near-interface Si vacancy, SiO2 on the polar faces of 4H SiC, model no. 3, 3.2 Å into the 4H-SiC from interface 1, the Si face, (0001), of 4H-SiC against SiO2, at a site bonded to 4 C by TASK (remark: one site in one model; one charge is only metastable; the same calculation in HSE06 missed its lab check) → -3/-4 CTL referenced to the 4H-SiC VBM 2.99 eV